Simulation summary

alpha-quartz silicon(IV) oxide (P3221), Hg_{Si} defect, in its lowest form at each charge
functional: HSE06 hybrid DFT
remark: not checked against measurements
trace of the relaxation volume tensor for q = -1, E_F at the VBM: 23.3 Å3
relaxation volume at charge -1, Fermi level at the bottom of the conduction band: 6.5 Å3